First-principles data

r2SCAN+rVV10 run on Sn3SeS2 (space group Immm) finished: reflectance (450 nm) = 63 %, reflectance (550 nm) = 58 %, reflectance (633 nm) = 56 %, reflectance (650 nm) = 56 %
r2SCAN+rVV10 run on La6Se5 (space group C2/m) finished: reflectance (450 nm) = 26 %, reflectance (550 nm) = 33 %, reflectance (633 nm) = 44 %, reflectance (650 nm) = 48 %
r²SCAN run on Pt3CuSi5 (space group C2/c) finished: reflectance (450 nm) = 37 %, reflectance (550 nm) = 42 %, reflectance (633 nm) = 49 %, reflectance (650 nm) = 52 %
r²SCAN run on Zr4N3 (space group C2/m) finished: reflectance (450 nm) = 43 %, reflectance (550 nm) = 48 %, reflectance (633 nm) = 53 %, reflectance (650 nm) = 53 %
r²SCAN run on Sr2Pt3SnGe4 (space group P-4m2) finished: reflectance (450 nm) = 45 %, reflectance (550 nm) = 54 %, reflectance (633 nm) = 54 %, reflectance (650 nm) = 55 %
r²SCAN run on TiNiSb (space group F-43m) finished: reflectance (450 nm) = 49 %, reflectance (550 nm) = 47 %, reflectance (633 nm) = 43 %, reflectance (650 nm) = 42 %
r2SCAN+rVV10 run on CuIn2Se3S (space group P1) finished: reflectance (450 nm) = 29 %, reflectance (550 nm) = 19 %, reflectance (633 nm) = 15 %, reflectance (650 nm) = 15 %
r²SCAN run on Ho3Os4Si13 (space group Pm-3n) finished: reflectance (450 nm) = 46 %, reflectance (550 nm) = 47 %, reflectance (633 nm) = 48 %, reflectance (650 nm) = 48 %
r²SCAN run on Ca2Rh3Ga (space group R-3m) finished: reflectance (450 nm) = 58 %, reflectance (550 nm) = 64 %, reflectance (633 nm) = 63 %, reflectance (650 nm) = 62 %
r²SCAN run on Sr5CaAu6 (space group Immm) finished: reflectance (450 nm) = 23 %, reflectance (550 nm) = 42 %, reflectance (633 nm) = 58 %, reflectance (650 nm) = 60 %
r²SCAN run on Cu2Au3Ge (space group P4/mmm) finished: reflectance (450 nm) = 61 %, reflectance (550 nm) = 69 %, reflectance (633 nm) = 73 %, reflectance (650 nm) = 75 %
r²SCAN run on La2AgGa4Al3 (space group P-4m2) finished: reflectance (450 nm) = 60 %, reflectance (550 nm) = 62 %, reflectance (633 nm) = 61 %, reflectance (650 nm) = 61 %
r²SCAN run on Ca2PtCu3Sn4 (space group P-4m2) finished: reflectance (450 nm) = 45 %, reflectance (550 nm) = 50 %, reflectance (633 nm) = 65 %, reflectance (650 nm) = 67 %
r²SCAN run on CaTi2Rh2 (space group I4/mmm) finished: reflectance (450 nm) = 43 %, reflectance (550 nm) = 42 %, reflectance (633 nm) = 48 %, reflectance (650 nm) = 48 %
r²SCAN run on ordered Au3In0.75Ga0.25 (space group P4/mmm) finished: reflectance (450 nm) = 58 %, reflectance (550 nm) = 71 %, reflectance (633 nm) = 75 %, reflectance (650 nm) = 75 %
r²SCAN run on CaIr4Sn6 (space group I-42m) finished: reflectance (450 nm) = 46 %, reflectance (550 nm) = 48 %, reflectance (633 nm) = 41 %, reflectance (650 nm) = 40 %
r²SCAN run on Pd5Cu2Ga (space group Pbam) finished: reflectance (450 nm) = 55 %, reflectance (550 nm) = 58 %, reflectance (633 nm) = 62 %, reflectance (650 nm) = 63 %
r²SCAN run on CaScGa (space group P4/nmm) finished: reflectance (450 nm) = 52 %, reflectance (550 nm) = 46 %, reflectance (633 nm) = 45 %, reflectance (650 nm) = 46 %
r²SCAN run on Sc4RhPd2 (space group R-3m) finished: reflectance (450 nm) = 32 %, reflectance (550 nm) = 47 %, reflectance (633 nm) = 52 %, reflectance (650 nm) = 52 %
r²SCAN run on Sr4Mg6F19 (space group I23) finished: reflectance (450 nm) = 1 %, reflectance (550 nm) = 0.0 %, reflectance (633 nm) = 1 %, reflectance (650 nm) = 2 %
r²SCAN run on Y3ScMg4 (space group P4/mmm) finished: reflectance (450 nm) = 55 %, reflectance (550 nm) = 54 %, reflectance (633 nm) = 55 %, reflectance (650 nm) = 54 %
r²SCAN run on Pd8GaSb2 (space group Immm) finished: reflectance (450 nm) = 54 %, reflectance (550 nm) = 58 %, reflectance (633 nm) = 61 %, reflectance (650 nm) = 61 %
r²SCAN run on Ca2Pd4SbAs3 (space group P-4m2) finished: reflectance (450 nm) = 25 %, reflectance (550 nm) = 52 %, reflectance (633 nm) = 63 %, reflectance (650 nm) = 65 %
r²SCAN run on Ti4VIr3 (space group Pmmm) finished: reflectance (450 nm) = 51 %, reflectance (550 nm) = 59 %, reflectance (633 nm) = 61 %, reflectance (650 nm) = 60 %